Calculated properties

Calculations on the [Ce(C2H5NO2)(OH)(H2O)5]3+ cation in aqueous media (dodecahedral, singlet, ligand bound by 2 carboxyl O, protonated at amine N; ligand, in any protonation state: glycinate) with B3LYP-D4/C-PCM with 12 explicit outer waters yield a mean bond length from Ce to the ligand's carboxyl O of 2.569 Å, a mean bond length from Ce to hydroxide of 2.041 Å, a mean bond length from Ce to water of 2.476 Å, a number of hydrogen bonds donated to the outer waters of 14 and a number of hydrogen bonds accepted from the outer waters of 4.